r2SCAN+rVV10 run on surface obtained from bare a-HfO₂ by exchanging 7.5 O per nm² for 2 Cl apiece, simulation cell with a 1.20 nm² cross-section parallel to the surface (remark: a rebuilt layer, which a real surface needn't reach; one patch of a glass that a learned potential made; the slab may be too thin) finished: Q_Bader (mean, before modification) of surface Hf that ends up bonded to 2 added Cl = 2.65 e, mean net atomic charge (Bader) after modification, surface Hf with 2 added Cl neighbors = 2.63 e, avg. Hf-O back bond length, surface before modification, intact bonds, surface Hf with 2 added Cl = 2.069 angstrom, average backbond length to O after the modification for surface Hf bound to 2 of the added Cl (intact backbonds only) = 2.067 angstrom
r2SCAN+rVV10 run on Si(111) terminated with 1 ML H (one per top Si atom) and loaded with 2.6 HF/nm², simulation cell with a 1.15 nm² cross-section parallel to the surface (remark: a rebuilt layer, which a real surface needn't reach) finished: Q_Bader (mean, before modification) of surface Si that ends up bonded to 1 added H = 0.45 e, mean net atomic charge (Bader) after modification, surface Si with 1 added H neighbors = 1.14 e, d_bb(Si–Si), mean over intact back bonds, before modification, surface Si bonded to 1 added H = 2.350 angstrom, mean d(Si–Si) of intact back bonds, post-modification, surface Si with 1 added H = 2.340 angstrom
r2SCAN+rVV10 run on otherwise bare amorphous Al₂O₃ slab carrying 9.9 adsorbed HCl per nm², simulation cell with a 1.11 nm² cross-section parallel to the surface (remark: a rebuilt layer, which a real surface needn't reach; one patch of a glass that a learned potential made) finished: mean q_Bader(Al) before modification, lifted surface Al bonded to 3 added Cl atoms = 2.57 e, mean Bader charge on the modified surface, lifted Al bonded to 3 added Cl = 2.50 e, Al–O bond length before modification, averaged over the intact back bonds of raised surface Al bonded to 3 added Cl = 1.860 angstrom, mean intact Al–O back-bond length after modification for a raised surface Al atom bound to 3 added Cl = 1.819 angstrom